Calculated properties

Al3As5Ga2(11-20) surface (space group Cm), 4.0 Å thin film by HSE06 → ionization potential 5.95 eV
AgBa2Sb(110) surface (space group Fm-3m), 11.6 Å thin film by PBE → ionization potential 2.74 eV
CdGe2Li2Sn(11-20) surface (space group R3m), 4.5 Å thin film by PBE → ionization potential 3.68 eV
GaInN2(11-20) surface (space group P3m1), 10.0 Å thin film by PBEsol → ionization potential 5.34 eV
BiS2 (space group C2/m), (001) surface, 13.2 Å film by PBE → ionization potential 5.06 eV
zirconium titanate (ZrTiO4) (space group Pmn2_1), (100) surface, 7.9 Å thin film by PBE → ionization potential 7.33 eV
indium(II) telluride (InTe) (space group R3m), 2D form, 1L by PBE0@PBE → ionization potential 6.16 eV
BiSbSeTe2 (space group R3m), sheet, 1 layer by PBE+D3(BJ) (remark: doubtful) → ionization potential 5.08 eV
CdIn2Se4 (space group I-42m), (101) surface, 10.4 Å film by PBEsol → ionization potential 5.71 eV
1T-PtSe2 (space group P-3m1), sheet, 2 layers by optB88-vdW → ionization potential 5.07 eV
LiSbSe2 (space group Cm), (010) surface, 11.2 Å film by PBEsol → ionization potential 4.69 eV
skippenite (Bi2Se2Te), 2D form, number of layers: 3 by PBE+D3(BJ) → ionization potential 5.46 eV
InAlSSe, sheet by LDA (remark: doubtful) → ionization potential 5.83 eV
Hf2TiSe6 (space group R-3), sheet, 1 layer by r2SCAN → ionization potential 5.57 eV
SnPt2S2Se4 (space group C2), sheet, 1 layer by LDA → ionization potential 6.17 eV
wurtzite InN (space group P63mc), (10-10) surface, 12.4 Å film by revPBE+D3(BJ) → ionization potential 4.92 eV